DFT results

O interstitial at the (101) twin boundary in MnP-type NiSi, 1 solute atom per 1.01 nm² by RPBE (remark: not checked against measurements) => segregation energy from its most stable form, which pushes one Ni off its site into an interstice, in bulk NiSi (negative if bound) (most stable site) -1.71 eV